Task: estimate the r2SCAN+rVV10 result for the Mössbauer signal from 119Sn nuclei in Ca2SnS4 (Ama2).
Answer: Sn Mössbauer isomer shift with respect to CaSnO3 or SnO2 1.31 mm/s, Sn quadrupole splitting -0.46 mm/s, EFG Vzz (Sn) 5.03 ×10²¹ V/m² and Sn-site field-gradient asymmetry parameter 0.79

Q: What does r2SCAN meta-GGA give for the 119Sn Mössbauer spectrum of MgAu2Sn (Pm)?
A: The Sn Mössbauer isomer shift with respect to CaSnO3 or SnO2 is 2.25 mm/s, the Sn quadrupole splitting is -0.68 mm/s, the EFG Vzz (Sn) is 8.06 ×10²¹ V/m² and the Sn-site field-gradient asymmetry parameter is 0.36.

Task: estimate the r2SCAN meta-GGA result for the 119Sn Mössbauer spectrum of ScRhCuSn (F-43m).
Answer: Sn Mössbauer isomer shift with respect to CaSnO3 or SnO2 1.33 mm/s and Sn quadrupole splitting 0.00 mm/s

Task: estimate the r2SCAN meta-GGA result for the Mössbauer signal from 119Sn nuclei in In15SnO24 (C2).
Answer: Sn Mössbauer isomer shift with respect to CaSnO3 or SnO2 0.42 mm/s, Sn quadrupole splitting 0.45 mm/s, EFG Vzz (Sn) -4.92 ×10²¹ V/m² and Sn-site field-gradient asymmetry parameter 0.81